We ran PBEsol on Co1 La1 Rh1 in Imma (keeping the LaIrRh lattice) (remark: without LO-TO splitting) and found that its maximum zone-center phonon frequency (no LO-TO splitting) is 198 1/cm.
We ran HSE06 on Cu5 Sr1 in F-43m (keeping the SrAu5 lattice) and found that its computed band gap is 0.00 eV.
When Al1 Ca2 Ga3 in Cm is calculated with PBEsol, the electron-phonon resistivity at 300 K is 30.3 μΩ-cm.
We ran r2SCAN+D3(BJ) on As1 F4 O4 P3 in P1 (remark: without LO-TO splitting) and found that its maximum zone-center phonon frequency (no LO-TO splitting) is 931 1/cm.